Calculated properties

Crystal & Theory & r.m.s. amplitude of thermal vibration of Zr along the c-axis at T = 298 K [Å] & rms displacement of Zr perpendicular to c at 298 K [Å] & r.m.s. amplitude of thermal vibration of Ag along the c-axis at T = 298 K [Å] & rms displacement of Ag perpendicular to c at 298 K [Å] \\
\hline
B11 AgZr & DFT (r2SCAN) & 0.074 & 0.075 & 0.086 & 0.093 \\